MACE-MPA-0 (machine-learned potential) predicts that Ta3Nb4VC2N6 (space group Cm) has a transverse speed of sound in a polycrystal of 3.491 km/s and an elastic Debye temperature of 526.3 K. DFT-PBE gives the (11-20) face of chromium niobium carbide (CrNbC2) (space group P-6m2) (4.4 Å film) (remark: doubtful) a surface energy of 2.69 J/m². HSE06@PBE gives the (010) surface of LaYO3 (space group P21/m) (7.5 Å film) an electron affinity of 1.08 eV. DFT-PBEsol predicts that ordered Ge0.5Si0.5O2(110) (space group I41md) (6.5 Å film) has an ionization energy of 8.49 eV.